Li2ZnBe3B2O8 in P-4 was studied in DFT-r2SCAN, where its bulk elastic modulus equals 192 GPa.
In3ZrSn3O12 in R3 was studied in DFT-r2SCAN, where its bulk elastic modulus equals 170 GPa.
SrZnO2 (strontium zinc oxide) in Pnma was studied in DFT-r2SCAN, where its bulk elastic modulus equals 104 GPa.
Within DFT-r2SCAN, Ti3WC in Pm-3m is found to have a bulk elastic modulus of 194 GPa.